Simulation summary

According to DD-RSH-CAM, zirconium replacing neodymium in Ruddlesden–Popper TiNdNaO₄ (No. 129) (remark: further charges may be stable; The perfect crystal gains by a distortion that a defect or a carrier set off in another calculation, so it is probably unstable at 0 K, and these numbers are for the undistorted form; 4f levels left out) has a transition level ε(+/0) measured down from the CBM of 0.56 eV. According to r²SCAN, the 193Ir Mössbauer effect in Ir₂Ni₄Co₃ (No. 12) has a quadrupole splitting ΔEQ of Ir of 0.38 mm/s, an iridium electric field gradient (Vzz) of 2.16 ×10²¹ V/m² and a η of the EFG at Ir of 0.95. At the r²SCAN level, IrSc₂Y (No. 63) shows an iridium electric field gradient (Vzz) of -21.3 ×10²¹ V/m², a η of the EFG at Ir of 0.98, an absolute value of the nuclear quadrupole coupling constant of iridium of 420 MHz and a highest-frequency Ir NQR line of 242 MHz. At the r²SCAN level, edgarbaileyite (Hg₆Si₂O₇) shows an electron-polaron mass m_pol of 1.0 m_0. According to r2SCAN+rVV10, the 121Sb Mössbauer effect in Au₂PuCsSb₂ (No. 164) has an isomer shift (IS) at the Sb site relative to InSb of 0.96 mm/s, an e²qQ for Sb of 10.94 mm/s, an antimony electric field gradient (Vzz) of -25.0 ×10²¹ V/m² and a η of the EFG at Sb of 0.05. At the r²SCAN level, the 197Au Mössbauer spectrum of Ni3Au2Zn4 (C2/m) shows a quadrupole splitting ΔEQ of Au of 1.38 mm/s, a gold electric field gradient (Vzz) of 12.7 ×10²¹ V/m² and a η of the EFG at Au of 0.42. At the r2SCAN + spin-orbit coupling level, NiMnSb₂ (No. 164) shows a magnetocrystalline anisotropy energy per unit volume of -0.065 MJ/m³ and a magnetocrystalline anisotropy energy of -0.031 meV per magnetic atom. At the r²SCAN level, Au₂RuLa₆ (No. 14) shows an absolute value of the nuclear quadrupole coupling constant of gold of 165 MHz and a highest-frequency Au NQR line of 95.0 MHz. According to r2SCAN + spin-orbit coupling, Bi₂MnZr₆ (No. 189) has an orbital magnetic moment of manganese with spins along c of 0.001 μB and an orbital magnetic moment of manganese with spins along the b axis of -0.006 μB. According to r²SCAN, the 193Ir Mössbauer effect in Ir₃MgSi₇ (No. 167) has a quadrupole splitting ΔEQ of Ir of 0.62 mm/s, an iridium electric field gradient (Vzz) of 4.02 ×10²¹ V/m² and a η of the EFG at Ir of 0.11. According to r²SCAN, AuPtZr₄ (No. 124) has an elastic constant C66 of 3.2 GPa. At the r2SCAN + spin-orbit coupling level, Hf4VIn3 (P4/mmm) shows a magnetocrystalline anisotropy energy per unit volume of 1.70 MJ/m³ and a magnetocrystalline anisotropy energy of 1.8 meV per magnetic atom.